Simulation summary

1. Nb<sub>4</sub>MoGe<sub>3</sub>(101) surface (space group No. 140), 11.3 Å film: GGA-PBEsol DOS within ~0.2 eV of E<sub>F</sub> 0.552 states/eV per atom
2. Mg2ZrTiO6 (space group P4mm), Ta substituting for Ti, 1 in 4: GGA-PBEsol (remark: doubtful: the moment doesn't fit the electron count, so bands are partly filled on this k-mesh) net spin magnetisation per cell 0.778 μB, highest spin magnetic moment among all atomic sites 0.170 μB
3. ZrNiBi (space group No. 216): GGA-PBEsol volume per atom 19.8 Å3/atom
4. BaCuSn (space group P4/nmm), Sr substituting for Ba, 1 in 8: r²SCAN substitution energy E<sub>sub</sub> -0.03 eV
5. Ca<sub>2</sub>Cu<sub>7</sub>Al<sub>3</sub> (space group No. 10), neutral V<sub>Ca</sub>, 24-atom cell, from the pure elements: GGA-PBEsol E<sub>form</sub> 3.09 eV
6. Mo<sub>3</sub>Al<sub>2</sub>C (space group No. 213), Zr<sub>Mo</sub>, 1 in 12: HSEsol DOS within ~0.4 eV of E<sub>F</sub> 0.415 states/eV per atom
7. Na5BrI4 (space group I4/mmm), Se substituting for I (site 2 of 2), 1 in 12: GAM (remark: doubtful: it includes the strain energy of another functional's geometry) substitution energy E<sub>sub</sub> 2.28 eV
8. CrSb3Se6S2 (space group C2/m): revTPSS (remark: doubtful: it includes the strain energy of another functional's geometry) enthalpy of mixing ΔH<sub>mix</sub> from the R-3m end members CrSb<sub>3</sub>S<sub>8</sub> and CrSb<sub>3</sub>Se<sub>8</sub> 1.089 meV/atom
9. MgLa<sub>2</sub>HfO<sub>6</sub>(11-20) surface (space group No. 148), 8.6 Å film: GGA-PBEsol calculated E<sub>g</sub>^dir 3.704 eV
10. In<sub>5</sub>Ga<sub>3</sub>P<sub>4</sub>As<sub>4</sub> (space group No. 160), neutral V<sub>P</sub> (site 1 of 4), 48-atom cell: HISS calculated widest gap in the density of states around E<sub>F</sub> 0.367 eV, calculated E<sub>gap</sub> (HOMO-LUMO) 0.000 eV, highest spin magnetic moment among all atomic sites 0.100 μB
11. MnAl<sub>2</sub>Ge(001) surface (space group No. 63), 15.7 Å film: HSE (remark: doubtful) workfunction 3.95 eV
12. Y<sub>3</sub>IrAl<sub>3</sub>SnGe (space group No. 143): vdW-DF3-opt2 DOS within ~0.4 eV of E<sub>F</sub> 0.300 states/eV per atom
13. wolframite-type MgMoO<sub>4</sub> (space group No. 13), As<sub>Mo</sub>, 1 in 4: LDA net spin magnetisation per cell 1 μB, highest spin magnetic moment among all atomic sites 0.369 μB
14. PdSeICl (space group No. 2), isolated sheet, 1 layer: r2SCAN+rVV10 ionization energy 6.04 eV
15. K<sub>2</sub>MnI<sub>5</sub>(100) surface (space group No. 107), 8.3 Å film: r2SCAN+rVV10 electron affinity (EA) 5.53 eV
16. Ni<sub>6</sub>GaAl<sub>5</sub> (space group No. 65), neutral Ga<sub>Ni</sub> (next to 6 Al and 2 Ga), 36-atom cell: HSE DOS within ~0.4 eV of E<sub>F</sub> 0.269 states/eV per atom